When Br replacing Se (site 4 of 4) in Pt5PdSe12 in C2/m (1/24 substitution) is calculated with r2SCAN+D3(BJ), the lattice parameter a is 6.417 angstrom, the unit-cell parameter b is 11.13 angstrom, the cell length c is 11.20 angstrom, the doped-site bond distance d_avg, averaged over the 3 nearest neighbours is 2.709 angstrom and the volume change per atom is 0.483 %.
When a neutral vacant O site (site 2 of 5) in Li2UMo2O10 in P-1 (relative to the pure elements, supercell of 30 atoms) is calculated with r²SCAN, the energy of formation is 5.01 eV.
We ran revTPSS on La2STe2 in Cmc21 (remark: doubtful: it includes the strain energy of another functional's geometry) and found that its formation energy is -1.84 eV atom⁻¹.
We ran HSE06 on ordered Rb0.5Na2.5As in P3m1 and found that its absorption edge at α = 10 μm⁻¹ is 1.910 eV, its optical reflectance for 589 nm light is 27.53 %, its n(589 nm) is 3.055, its k (589 nm) is 0.647, its n(193 nm) is 0.795 and its k (193 nm) is 1.524.
We ran AM05 on TaCrAlC(10-10) surface in P63mc (film thickness 7.7 Å) and found that its magnetic moment per atom is 0.29 μ_B/atom.
When CdZn2Te3(010) surface in Imm2 (film thickness 13.2 Å) is calculated with HISS, the valence band maximum below the vacuum level is 6.00 eV.
When ScAlInGaO6 in R3 is calculated with SevenNet-0 (machine-learned potential), the isotropic shear modulus μ (Hill approximation) is 76.15 GPa, the polycrystalline Young's modulus (Hill) is 200.7 GPa, the C11 is 310.1 GPa, the C12 is 149.6 GPa, the C13 is 116.9 GPa and the C33 is 275.2 GPa.
When a neutral Pt vacancy in MgPt2Pd8 in P-1 (33-atom cell) is calculated with r²SCAN, the mean radial displacement of the defect's first coordination shell (positive outward) is -0.042 angstrom and the maximum host-atom displacement is 0.089 angstrom.